crystal & space group & case & theory & surface energy γ [J m⁻²] \\
\hline
TmCuPb(10-12) slab & P6_3mc & - & PBEsol & 1.19 \\
Ta2N & P-31m & (21-31) surface & r2SCAN & 2.82 \\
PbSnTe2(110) slab & P4/mmm & - & r2SCAN & 0.20 \\
KTP-type silver titanyl phosphate(100) slab & - & - & r2SCAN & 0.64 \\